formula	space group	case	method	Nb displacement from the ideal lattice site [angstrom]
ZnInGaO4	R3m	Nb on Zn's site, ordered model, charge +3	DFT-r2SCAN	0.02
4H-carborundum	P6₃mc	Nb atom occupying a Si lattice site (Nb_Si), 4H polytype, quasi-cubic (k) Si site, charge +1	DFT-r2SCAN	0.06